{"formula": "monoclinic ordered LiGeAs0.5P0.5", "sg": "Pm", "xc": "hybrid DFT (HSE06)", "remark": "doubtful: the cell and its end members may not have kept one structure", "mixing energy relative to LiGeP and LiGeAs in the R3m structure [meV/atom]": 4.218}